formula & space group & case & functional & remark & substitution energy [eV] \\
\hline
orthorhombic Zn2GaNO2 & Cmc21 & Ge-for-Ga substitution, sublattice concentration 1/6 & r2SCAN+rVV10 & - & 1.50 \\
orthorhombic Y6PdNi & Pmc21 & Ti-for-Y substitution (site 2 of 4), sublattice concentration 1/24 & r2SCAN+rVV10 & doubtful: the cells may be in different spin or electronic states, so their differences needn't come from the stated change & 0.87 \\
ζ′-Au5Sn & - & Pb-for-Au substitution (next to 9 Au and 3 Sn), sublattice concentration 1/20 & r2SCAN meta-GGA & doubtful & 0.21 \\
orthorhombic TiSiC2 & Pmc21 & vanadium-for-Ti substitution, sublattice concentration 1/8 & DFT (PBEsol) & doubtful: it relaxed to a cell whose proportions differ from the given one's by over 8% & 1.04 \\
L12 TiPt3 & Pm-3m & Ir-for-Ti substitution, sublattice concentration 1/8 & PET-OMat-S (machine-learned potential) & - & 4.10 \\
Y5Ge3 & P63/mcm & Ga substituting for Ge, 1 in 12 & MACE-MPA-0 (machine-learned potential) & - & 0.79 \\
orthorhombic BaHfS3 (barium hafnium sulfide) & Cmmm & I-for-S substitution (6-fold site), sublattice concentration 1/18 & BLYP & doubtful: it includes the strain energy of another functional's geometry & 1.41 \\
Ti4Pt3NiGe4 & R3m & Co substituting for Ni, 1 in 4 & DFT (PBEsol) & - & 0.34 \\
rhombohedral Hf2Zr2C3O & R-3m & N-for-O substitution, sublattice concentration 1/4 & vdW-DF2 & doubtful: it includes the strain energy of another functional's geometry & 1.64 \\
monoclinic ordered In0.375Ga0.625N & Cm & Zn-for-In substitution (site 2 of 3), sublattice concentration 1/6 & optB88-vdW & doubtful: it includes the strain energy of another functional's geometry & 0.89 \\
tetragonal Ta2Pd3 & I4/mmm & Nb-for-Ta substitution, sublattice concentration 1/10 & DFT (PBEsol) & - & -0.01 \\
L21 MnCo2Sn & - & Mg-for-Sn substitution, sublattice concentration 1/8 & MACE-MPA-0 (machine-learned potential) & - & 0.69 \\
monoclinic In6GaPAs6 & Cm & Sn-for-As substitution (site 2 of 6), sublattice concentration 1/18 & r2SCAN meta-GGA & - & 1.69 \\
hexagonal BaSi2 (barium disilicide) & P6/mmm & W-for-Si substitution, sublattice concentration 1/24 & WC & doubtful: it includes the strain energy of another functional's geometry & 2.03 \\
Ti3TaIn2 & P4/mmm & Nb substituting for Ta, 1 in 4 & r2SCAN meta-GGA & - & -0.10 \\
monoclinic TaOCl2Br & C2/m & S-for-Cl substitution (2-fold site), sublattice concentration 1/12 & rVV10 & - & 2.26 \\
MAX-phase Mo2GaC & - & Mg-for-Ga substitution, sublattice concentration 1/8 & r2SCAN meta-GGA & - & 0.41 \\
tetragonal BaZrO3 (barium zirconate) & I4/mcm & Bi-for-Zr substitution, sublattice concentration 1/8 & r2SCAN+rVV10 & - & 8.76 \\
UPS & P4/nmm & N substituting for S, 1 in 8 & MS-B86bl & doubtful: it includes the strain energy of another functional's geometry & 1.31 \\
orthorhombic Fe7CoB4 & Amm2 & Mn-for-Fe substitution (site 2 of 5), sublattice concentration 1/21 & HSE06 hybrid DFT & - & 0.37 \\
Ti5V7 & P-3m1 & Zr substituting for Ti (next to 6 V), 1 in 15 & PET-OMat-S (machine-learned potential) & - & 0.39 \\
tetragonal Ti5Te4 & I4/m & Pt-for-Ti substitution (12-fold site), sublattice concentration 1/15 & r2SCAN+rVV10 & - & -0.01 \\
Rb3AuBr2 & I4/mmm & Na substituting for Rb (next to 4 Au and 2 Br), 1 in 15 & DFT (PBEsol) & - & 0.49 \\
Fe3Co4Ni5 & P2/m & Cu substituting for Ni (site 1 of 3), 1 in 10 & MACE-MPA-0 (machine-learned potential) & - & 0.43 \\